Simulation summary

[HSE06 hybrid DFT] UHg2 (space group P6/mmm), (10-10) surface, 8.8 Å film: computed band gap = 0.00 eV
[r2SCAN+D3(BJ)] S5Se3Sn3Ti (space group #1), neutral V_S (site 5 of 5), 24-atom host supercell: mean outward shift of the defect site's first shell of neighbours = 0.101 Å, largest shift of a host atom = 0.267 Å
[HSE06 hybrid DFT] Cu4ScZr3(110) surface (space group #123), film thickness 4.5 Å: computed band gap = 0.00 eV
[optB88-vdW] HfSe6TaTi (space group #8): density of states within about 0.2 eV of the Fermi level = 0.418 states/eV per atom
[HSE06 hybrid DFT] Ca3Ge4Ir4 (space group #217), neutral V_Ca, 33-atom host supercell: density of states within about 0.4 eV of the Fermi level = 0.373 states/eV per atom
[WC] ordered CsI0.5Br1.5 (space group #8) (remark: doubtful): electron effective mass = 1.24 electron masses
[r2SCAN meta-GGA] Mg3N3W(001) surface (space group #63), film thickness 6.6 Å: work function = 3.30 eV
[r2SCAN meta-GGA] MnPt3Si4Sr2 (space group #21), Co_Pt (4-fold site), 1 out of 9 (remark: doubtful): density of states within about 0.4 eV of the Fermi level = 0.442 states/eV per atom, spin polarisation near the Fermi level = 4.70 %, net spin moment of the cell = 8.813 μB, largest spin moment on one atom = 3.611 μB